Task: estimate the r²SCAN result for Sc4MgRh2Ga (space group R-3m).
Answer: reflectivity at 450 nm 41 %, reflectivity at 550 nm 34 %, reflectivity at 633 nm 37 % and reflectivity at 650 nm 39 %

Task: estimate the r²SCAN+rVV10 result for RbPuCl5 (space group C2/c).
Answer: magnetic moment 0.57 μB per atom

Q: What does r²SCAN give for Y6As3P2Se (space group C2/m)?
A: The plasma frequency is 3.29 eV, the r.m.s. Fermi speed is 7.80 ×10⁵ m/s, the figure of merit ρ_0λ is 36.6 ×10⁻¹⁶ Ω m², the ω_p,min is 2.86 eV, the ω_p,max is 3.58 eV and the product of bulk resistivity and mean free path (ρ_0λ) along the optimal axis is 32.0 ×10⁻¹⁶ Ω m².

Q: What does r²SCAN+rVV10 give for SiBr3 (space group C2/m)?
A: The shear elastic modulus is 5.5 GPa, the Young's modulus (Y) is 13.7 GPa, the Poisson's ratio ν is 0.24, the mass density is 3.36 g/cc, the bulk modulus under hydrostatic loading is 8.8 GPa and the universal elastic anisotropy index is 1.1.

Task: estimate the r²SCAN result for zeta-V2O5 (space group C2/m).
Answer: heat of formation -2.44 eV/atom
In the lab, V2O5 (Pmmn) shows a formation enthalpy of -1550.6 kJ/mol (298.15 K, combustion calorimetry).

Task: estimate the r²SCAN result for NaCaB5O9 (space group P21/c).
Answer: conduction-band effective mass 0.67 m₀

Task: estimate the r²SCAN result for Pd6AlGe (space group P4/mmm).
Answer: calculated energy band gap 0.00 eV

Task: estimate the r²SCAN result for Cu2Au (space group I4/mmm).
Answer: calculated energy band gap 0.00 eV

Task: estimate the r²SCAN+rVV10 result for C4H9Cl3Sn (space group P21/m) (remark: elastically unstable).
Answer: elastic stiffness constant C11 15.1 GPa, elastic stiffness constant C12 6.5 GPa, elastic stiffness constant C13 6.0 GPa, elastic stiffness constant C22 11.6 GPa, elastic stiffness constant C23 8.4 GPa and elastic stiffness constant C33 21.3 GPa

Q: What does r²SCAN+rVV10 shifted to the HSE06 gap give for UO2F2 (space group R-3m)?
A: The threshold energy for direct absorption of 1 per micrometer is 5.43 eV, the calculated offset of the absorption onset above the band gap is 0.43 eV, the threshold energy for direct absorption of 10 per micrometer is 6.39 eV, the direct absorption coefficient at 589 nm is 0.00 per μm and the limiting efficiency of a 0.5-micrometre-thick solar cell based on the direct absorption spectrum is 0.0 %.

Q: What does r²SCAN give for CTAS (space group P321)?
A: The conduction-band effective mass is 3.20 m₀.

Q: What does r²SCAN+rVV10 give for Ag2CdGeTe2Se2 (space group Fmm2)?
A: The PDOS(E_F) of selenium 4p orbitals per eV per atom of Se is 0.001.